orthorhombic Nb8Fe [Fmmm] / MACE-MPA-0 (machine-learned potential) / cell volume per atom: 17 Å3/atom
tetragonal ordered Ta0.8Nb0.2W [P4/mmm] / r2SCAN / cell volume per atom: 17 Å3/atom
monoclinic TiNbSi4 [C2/m] / r2SCAN / cell volume per atom: 15 Å3/atom
monoclinic Y2Fe2In [P2/m] / HSE06 / cell volume per atom: 21 Å3/atom
L12 NbCo3 [Pm-3m] / MACE-MPA-0 (machine-learned potential) / cell volume per atom: 12 Å3/atom
tetragonal ordered LiIn0.5Ga0.5S2 [I-4] / SevenNet-0 (machine-learned potential) / cell volume per atom: 22 Å3/atom
orthorhombic Cd2HgS3 [Imm2] / Stillinger-Weber (force field) / cell volume per atom: 25 Å3/atom
monoclinic SrIrCuO5 [C2/c] / r2SCAN / cell volume per atom: 13 Å3/atom